Simulation summary

With r2SCAN+rVV10, we obtain for cubic ScPtSb(110) on a cubic Si(110) substrate a work of separation W_sep of 2.13 J m⁻², a shortest nearest-neighbour distance across the interface of 2.38 Å and an interfacial dipole shift of -0.88 eV. With r2SCAN+rVV10, we obtain for hexagonal V₂AlC(0001) on a cubic GaAs(111)B substrate a shortest nearest-neighbour distance across the interface of 2.47 Å and an interfacial dipole shift of -0.44 eV. With r2SCAN+rVV10, we obtain for ML Bi₂Te₃ supported on Bi(0001) a work of separation without relaxation of 0.433 J m⁻², an interfacial spacing of 2.626 Å, a contact work function of 3.935 eV and a sheet-induced vacuum level shift of 0.326 eV. With r2SCAN+rVV10 with HSE06 band edges, we obtain for monoclinic PbTi₃O₇(100) contacted by monoclinic TaSb₂(001) (remark: this method failed a lab check: a barrier's change between two metals on one substrate) a Schottky barrier Φ_n of 0.47 eV and a Schottky barrier Φ_p of 2.81 eV.